Simulation summary

At the GFN1-xTB (tight binding) level, InGa4AlN6 (Cm) (-1% uniaxial strain along [100]) shows a volume of 13.4 Å³ per atom.
According to r2SCAN meta-GGA, rutile IrO2 ((110) plane strained biaxially by +2%, remaining dimensions unchanged) has a density of states within about 0.2 eV of the Fermi level of 0.522 states/eV per atom, an energy relative to the unstrained cell of 19.95 meV/atom and a mean in-plane stress, positive in tension of 14.45 GPa.
According to PBE+U, GaCoCa2O5 (Ima2, orthorhombic) has a volume of 12.4 Å³ per atom.
Experimentally, unstrained Fe (cubic) has a density of 7.87 g/cm³. According to GGA-PBEsol, Fe (Fm-3m, cubic) (+3% equibiaxial strain in (110)) has a density of 8.923 g/cm³, a mean distance to the nearest neighbour of 2.390 Å, a shortest distance from Fe to its first shell of neighbours of 2.390 Å and a longest distance from Fe to its first shell of neighbours of 2.480 Å.
At the DFT-LDA level, ScInSe2 (I4/mcm, tetragonal) shows a volume of 25.0 Å³ per atom.
At the GGA-PBE level, InGaAsSb (R3m) shows a volume of 29.8 Å³ per atom.
At the GGA-PBEsol level, Ti2W2Si3Ge (Pmm2, orthorhombic) ((010) plane strained biaxially by +2%, remaining dimensions unchanged) shows a mean distance to the nearest neighbour of 2.619 Å, a shortest distance from Ti to its first shell of neighbours of 2.624 Å and a longest distance from Ti to its first shell of neighbours of 3.102 Å.
At the PBE+U level, a sheet of CoVS2Br2 (+2.25% biaxial strain in its plane) shows a largest spin moment on one atom of 1.714 μB.
At the WC level, IrMoSiGe (Pmm2, orthorhombic) shows a density of states within about 0.4 eV of the Fermi level of 0.564 states/eV per atom.
According to GGA-PBEsol, MoCo2 (Fd-3m) (on the lattice of NbCo2) has an elastic constant C44 of 116.2 GPa, a largest spin moment on one atom of 0.843 μB, a Poisson's ratio (Hill average) of 0.279, a longitudinal speed of sound in a polycrystal of 6.162 km/s, a transverse speed of sound in a polycrystal of 3.410 km/s and an elastic Debye temperature of 491.0 K.
At the GGA-PBE level, Ni2Pd (I4/mmm, tetragonal) (magnetic moments reversed on every other (100) plane) shows a net magnetic moment of 0.00 μB per atom.
According to r2SCAN meta-GGA, an isolated sheet of Sb2SeTe2 has an electron affinity of 4.28 eV.
According to GGA-PBEsol, Ti2SrCaO6 (Pmm2, orthorhombic) has a density of 4.526 g/cm³, a mean distance to the nearest neighbour of 2.019 Å, a lattice constant a of 3.857 Å, a lattice constant b of 7.710 Å, a lattice constant c of 3.941 Å and a mean distance from the Sr site to its 4 nearest neighbours of 2.666 Å.
According to PET-OMat-S (machine-learned potential), ZnBe2F6 (C222, orthorhombic) (+0.8% equibiaxial strain in (001)) has a volume of 15.6 Å³ per atom.
According to HSE03, TaRuSr2O6 (P4/mmm, tetragonal) has a largest spin moment on one atom of 0.838 μB.
According to SevenNet-l3i5 (machine-learned potential), MgGeN2 (P3m1, trigonal) has a formation energy of -0.41 eV per atom.
According to GGA-PBEsol, Pt3Zr2Ba2O8 (I4/mmm, tetragonal) (remark: doubtful) has a density of states within about 0.4 eV of the Fermi level of 0.493 states/eV per atom.
According to rigid-ion Morse (force field), CoMgO2 (Pmn2_1, orthorhombic) (remark: not the ground state) has a bulk modulus of 105 GPa.
At the LDA (VWN) level, In2SeS (P-6m2, hexagonal) (remark: doubtful: the gap is so narrow that the bands may be inverted) shows a hole mass (harmonic mean over directions) of 0.105 m_e.
According to PBE+D3(BJ), Na5PF2 (P4/mmm, tetragonal) (at 6 GPa) has a calculated band gap of 0.00 eV.
At the r2SCAN meta-GGA level, Ga2Ca (P6_3/mmc, hexagonal) shows a density of states within about 0.2 eV of the Fermi level of 0.093 states/eV per atom.
At the r2SCAN meta-GGA level, CoRuMo4 (R-3m, rhombohedral) shows a density of states within about 0.2 eV of the Fermi level of 1.304 states/eV per atom.
At the DFT-LDA level, SnCuO2 (P4mm, tetragonal) (uniaxial strain ε = +3% along [100]) shows a density of states within about 0.2 eV of the Fermi level of 0.415 states/eV per atom, a mean Fermi velocity of 3.518 10⁵ m/s and a uniaxial stress, positive in tension of 3.937 GPa.
At the GGA-PBE level, Ga3In4BN8 (Pm, monoclinic) shows a mean electron effective mass of 0.07 electron masses.